With rev-vdW-DF2, we obtain for the reaction Ir(C2H4)2(acac)* + O* → Ir(CH3C(O)CC(CH3)O)(C2H4)2* + OH* on Ir(211) precovered with 7.7 O per nm² (1.82 nm² cell, acac: acetylacetonate) (remark: the barrier may be too high, as the path starts above the reactants' lowest state) a breaking C-H bond distance at the TS of 1.52 angstrom, a H–O distance in the transition state, forming bond of 1.15 angstrom, a rigid-slab imaginary frequency at the first-order saddle point, given as a positive number of 1092 1/cm, a q_Bader(ads) at the TS of -0.36 e and a ZPE difference between transition state and initial state of -0.21 eV.